DFT results

Formula; Space group; Method; Result
Ba2AuO2Br; R-3m; r2SCAN meta-GGA; electronic permittivity by r2SCAN 3.64
AgAuS2; P4_2/mmc; HSE06 hybrid DFT; "computed least direct gap 0.93 eV; density 6.90 g/cm³"
TiF2; Fm-3m; GGA-PBE; bulk modulus 107 GPa
K2OsBr4F2; I4/mmm; r²SCAN+rVV10; energy of formation -1.5 eV/atom
LiBaNbO4; Cc; GGA-PBE; "density 4.24 g/cm³; energy above competing phases 22 meV/atom; cohesive energy 6.01 eV/atom"
Y7Rh3; P6_3mc; GGA-PBE; energy of formation -0.6 eV/atom
Mg2NiO2(BO3); Pbam; r²SCAN+U; lead of parallel spins over the best other order -8 meV per magnetic atom
KLaF4; P4/mmm; DD-r²SCANH with spin-orbit coupling; computed band gap 12.2 eV
Ba2MgSi2O7; C2/c; HSE06 hybrid DFT; volume 15 Å³/atom
ThTi2N4; I-42d; r2SCAN meta-GGA; computed band gap 1.3 eV
monoclinic LuOF; -; HSE06 hybrid DFT; computed band gap 6.5 eV
LaReO2N2; C2/c; HSE06 hybrid DFT; volume 14 Å³/atom